Calculated properties

Ta2WC3 (space group P6_3mc, no. 186) by DFT-PBEsol => modulus of elasticity in shear 242 GPa, modulus of elasticity 594 GPa
Ba2SeF2 (space group I4/mmm, no. 139), face: (0 0 1) by r2SCAN+rVV10 => surface energy of the most stable (001) termination 0.83 J m⁻²
BeB31ON31 (space group R3m, no. 160) by DFT (r2SCAN) => formation energy from the elements -1.34 eV atom⁻¹
ZnHfTa2O8 (space group P2) by hybrid DFT (HSE06) => ε_s 24.1